DFT results

revPBE+D3(BJ) predicts that MgZn4CdO6 (space group C2) (remark: doubtful: it includes the strain energy of another functional's geometry) has a ΔE_mix vs. C2 MgZn₅O₆ and C2 MgCd₅O₆ of 8.489 meV per atom.